Computed values

Crystal, Symmetry, Theory, Magnetization M [Bohr magnetons per atom]
Sr8Ga2Al, C2/m, r2SCAN, 0.1
VWPt6, "P-6m2, #187", r2SCAN, 0.0
NbV5Mo2, "I4/mmm, #139", r2SCAN, 0.3
GdPdZn, "P-62m, #189", r2SCAN, 0.0